PBE+D3(BJ) gives a sheet of LiCuHf2Se5 (Cmcm) (1 layer) a valence band maximum below the vacuum level of 4.59 eV.
DFT-PBEsol gives a (11-20)-oriented wurtzite aluminum monophosphide surface (P6_3mc) (9.7-Å-thick slab) a valence band maximum below the vacuum level of 5.80 eV.
DFT-PBEsol gives a sheet of WSeTe (remark: doubtful) a valence band maximum below the vacuum level of 4.66 eV.
hybrid DFT (HSE06) predicts that a (0 1 0)-oriented orthorhombic P2Te3 surface (Pnma) (5.8-Å-thick slab) has a valence band maximum below the vacuum level of 5.14 eV.